Simulation summary

Task: estimate the DFT-r2SCAN result for GeTiV6 (Pm-3, #200).
Answer: ΔEf -0.15 eV per atom

Q: What does DFT-r2SCAN give for a (0001)-oriented La5O13Si3 surface (P6_3/m, #176)?
A: The γ_surf is 0.75 J/m2.

Task: estimate the r2SCAN+rVV10 result for CdIn4Sb4S (R3m).
Answer: mean atomic volume 32.9 Å3/atom

Q: What does r2SCAN+rVV10 give for the (310) surface of Sc2AlSi2 (P4/mbm)?
A: The γ_surf is 1.51 J/m2.

Task: estimate the r2SCAN+rVV10 result for a (10-13)-oriented potassium scandium molybdate surface (P-3m1, #164).
Answer: γ_surf 0.48 J/m2

Task: estimate the DFT-HSE06 result for CdHg2S3 (Imm2, #44).
Answer: calculated Eg 0.91 eV

Q: What does DFT-r2SCAN give for Al5Co6Fe (Cmmm, #65)?
A: The mean atomic volume is 11.4 Å3/atom.

Q: What does r2SCAN, from the Fermi surface give for BaLi2Pt (Pmmn, #59)?
A: The mean plasma energy ħω_p is 2.26 eV.

Q: What does DFT-r2SCAN give for a (110)-oriented Cu2S2Se2SiZn surface (Pmn2_1, #31)?
A: The γ_surf is 0.26 J/m2.

Q: What does r2SCAN+rVV10 give for a (10-1)-oriented Ba2Cu2S5Th surface (C2/m, #12)?
A: The ionisation energy is 4.97 eV.

Task: estimate the rev-vdW-DF2 result for BiSe4Te (P2/m, #10).
Answer: ΔEf -0.12 eV per atom

Q: What does Ziman's formula (on r2SCAN's electron-phonon coupling, with PBEsol's spin-orbit correction) give for Zr5NiSn3 (P63/mcm)?
A: The phonon-limited TCR at 300 K (r2SCAN, including any SOC correction) is 0.344 % per K.

Q: What does PBEsol, with independent particles give for HfScSn (P4/nmm, #129) (gap: HSE06, wavelength: 248, period: 100, width: 30, height: 150)?
A: The Re(ñ) of the film at 248 nm is 2.33 and the extinction coefficient k of the film at 248 nm is 2.20.

Q: What does r2SCAN+rVV10 give for Cl4FPa (I4/m, #87)?
A: The ΔEf is -2.51 eV per atom.

Task: estimate the r2SCANh result for As3BGa2O12 (P6_3/m, #176).
Answer: mean atomic volume 12.0 Å3/atom

Q: What does r2SCAN+U give for Ni2InNbO6 (R3)?
A: The ΔEf is -2.02 eV per atom.

Q: What does r2SCANh give for FO7Ta3 (Cmm2, #35) (remark: without LO-TO splitting)?
A: The top zone-centre optical mode is 908 cm-1.

Task: estimate the r2SCAN+rVV10 result for Ba2Ni2Zn (R-3m).
Answer: hyperbolic bandwidth 0.00 eV, chroma C* 1, lightness L* 75, a* (CIE 1976 L*a*b*) -1, yellowness (b*) 0.0 and minimum plasma energy over polarizations 2.07 eV

Q: What does DFT-r2SCAN give for Cu2GaS3 (Cc, #9)?
A: The ΔEf is -0.58 eV per atom.

Q: What does r2SCAN+U give for Al3CrO8Zn2 (R-3m, #166)?
A: The mean free path at which the normalized cumulative κph reaches 0.5 at 300 K in r²SCAN+U BTE calculations is 131.9 nm and the r2SCAN+U BTE 4ph share of heat-carrying phonon scattering at T = 300 K is 2.7 %.

Q: What does DD-RSH-CAM with spin-orbit coupling give for In2SiTe6 (C2/c)?
A: The calculated Eg is 1.34 eV.

Q: What does DFT-r2SCAN give for Ge2InTb2 (P4/mbm, #127)?
A: The hyperbolic bandwidth is 0.00 eV, the chroma C* is 5, the lightness L* is 78, the a* (CIE 1976 L*a*b*) is 5, the yellowness (b*) is -1 and the minimum plasma energy over polarizations is 3.40 eV.

Q: What does r2SCAN+rVV10, from the optical spectrum give for SrNi2Ge (P63/mmc)?
A: The Drude plasma frequency is 5.38 eV.

Task: estimate the DFT-r2SCAN result for InS2Zr (P-3m1, #164).
Answer: ΔEf -1.31 eV per atom

Q: What does r2SCAN+rVV10, from the Fermi surface give for CoIn4 (P4/mmm, #123)?
A: The mean plasma energy ħω_p is 5.04 eV.

Task: estimate the DFT-r2SCAN result for zinc-blende CdTe (F-43m).
Answer: magnetic moment per atom 0.00 μ_B/atom

Task: estimate the DFT-r2SCAN result for O8TiZr3 (Fmm2, #42).
Answer: mean atomic volume 11.1 Å3/atom

Q: What does DFT-HSE06 give for orthorhombic indium tungstate?
A: The ΔEf is -2.02 eV per atom.

Q: What does r2SCAN+rVV10 give for cesium hexachlororuthenate(IV) (Fm-3m, #225)?
A: The largest local moment is 1.35 μB and the Js is 0.00 T.

Q: What does a fit to the RPA's screening (on r2SCAN's bands) give for Ga3InO6 (Cm, #8)?
A: The range-separation parameter is 1.42 Å⁻¹.

Q: What does DFT-r2SCAN give for CaHo2N4Zr (Fmm2, #42) (remark: without LO-TO splitting)?
A: The top zone-centre optical mode is 537 cm-1.

Task: estimate the DFT-r2SCAN result for Co2Fe2Ge (R-3m, #166).
Answer: modulus of rigidity (G) 103 GPa and Young's modulus 263 GPa